r²SCAN gives a substitutional Cr impurity at the Hf site (Cr_Hf) in ordered Hf0.5Zr0.5O2 (Pc, no. 7) (net spin 3 μB at charge -1 and 4 μB at charge -2) (remark: from an extrapolated curve; such values missed their lab check) a Franck–Condon energy E_FC in final charge state -2, from the ground-state geometry of initial charge state -1 of 1.03 eV and a Huang–Rhys factor on the q = -2 potential energy surface, starting from the q = -1 structure of 27.
HSE predicts that Sr on Zr's site in monoclinic ZrO2 (P21/c) (net spin 0 μB at charge 0 and 1 μB at charge -1, in a metastable form at charge 0) (remark: one charge is never the lowest (negative U); from an extrapolated curve; such values missed their lab check) has a Franck–Condon energy E_FC in final charge state 0, from the ground-state geometry of initial charge state -1 of 2.41 eV and a Huang–Rhys factor on the q = 0 potential energy surface, starting from the q = -1 structure of 42.
HISS predicts that a substitutional Re impurity at the Al site (Re_Al) in α-Al2O3 (net spin 3 μB at charge +1 and 2 μB at charge 0) (remark: such values missed their lab check) has a Franck–Condon energy E_FC in final charge state +1, from the ground-state geometry of initial charge state 0 of 1.14 eV, a Huang–Rhys factor on the q = +1 potential energy surface, starting from the q = 0 structure of 13, an effective harmonic phonon energy of the q = +1 potential energy curve in the +1/0 configuration coordinate diagram of 82 meV, a Franck–Condon energy E_FC in final charge state 0, from the ground-state geometry of initial charge state +1 of 1.12 eV, a Huang–Rhys factor on the q = 0 potential energy surface, starting from the q = +1 structure of 13 and an effective harmonic phonon energy of the q = 0 potential energy curve in the +1/0 configuration coordinate diagram of 80 meV.
DD-r2SCAN gives In on the P site (In_P) in ZB InP (net spin 0 μB at charge +4 and 1 μB at charge +3) (remark: one charge is never the lowest (negative U); such values missed their lab check) a Franck–Condon energy E_FC in final charge state +4, from the ground-state geometry of initial charge state +3 of 0.54 eV and a Franck–Condon energy E_FC in final charge state +3, from the ground-state geometry of initial charge state +4 of 0.55 eV.
r²SCAN predicts that a substitutional Al impurity at the C site (Al_C) in 4H-SiC (on the quasi-cubic site of C, net spin 1 μB at charge +4 and 2 μB at charge +3) (remark: it has rearranged away from the named sites; the spin is unsure; a lower electronic state was found; one charge would lose its carrier to a band; such values missed their lab check) has a Franck–Condon energy E_FC in final charge state +3, from the ground-state geometry of initial charge state +4 of 1.04 eV.
r²SCAN predicts that B on N's site in h-BN (P63/mmc) (net spin 0 μB at charge 0 and 1 μB at charge -1) (remark: such values missed their lab check) has a Franck–Condon energy E_FC in final charge state 0, from the ground-state geometry of initial charge state -1 of 0.39 eV, a Huang–Rhys factor on the q = 0 potential energy surface, starting from the q = -1 structure of 7.1, an effective harmonic phonon energy of the q = 0 potential energy curve in the 0/-1 configuration coordinate diagram of 42 meV, a Franck–Condon energy E_FC in final charge state -1, from the ground-state geometry of initial charge state 0 of 0.37 eV, a Huang–Rhys factor on the q = -1 potential energy surface, starting from the q = 0 structure of 7.0 and an effective harmonic phonon energy of the q = -1 potential energy curve in the 0/-1 configuration coordinate diagram of 39 meV.
r²SCAN gives Sn on Si's site next to Zn on Si's site in diamond cubic Si (Fd-3m) (net spin 0 μB at charge 0 and 1 μB at charge -1) (remark: such values missed their lab check) a Franck–Condon energy E_FC in final charge state 0, from the ground-state geometry of initial charge state -1 of 0.06 eV, a Huang–Rhys factor on the q = 0 potential energy surface, starting from the q = -1 structure of 2.7, an effective harmonic phonon energy of the q = 0 potential energy curve in the 0/-1 configuration coordinate diagram of 23 meV, a Franck–Condon energy E_FC in final charge state -1, from the ground-state geometry of initial charge state 0 of 0.07 eV, a Huang–Rhys factor on the q = -1 potential energy surface, starting from the q = 0 structure of 3.0 and an effective harmonic phonon energy of the q = -1 potential energy curve in the 0/-1 configuration coordinate diagram of 25 meV.
HISS predicts that the N-C pair (N_Ge–C_Ge) in diamond-cubic Ge (Fd-3m, no. 227) (net spin 1 μB at charge 0 and 0 μB at charge -1) (remark: such values missed their lab check) has a Franck–Condon energy E_FC in final charge state 0, from the ground-state geometry of initial charge state -1 of 0.17 eV, a Huang–Rhys factor on the q = 0 potential energy surface, starting from the q = -1 structure of 7.4, an effective harmonic phonon energy of the q = 0 potential energy curve in the 0/-1 configuration coordinate diagram of 22 meV, a Franck–Condon energy E_FC in final charge state -1, from the ground-state geometry of initial charge state 0 of 0.17 eV, a Huang–Rhys factor on the q = -1 potential energy surface, starting from the q = 0 structure of 7.2 and an effective harmonic phonon energy of the q = -1 potential energy curve in the 0/-1 configuration coordinate diagram of 23 meV.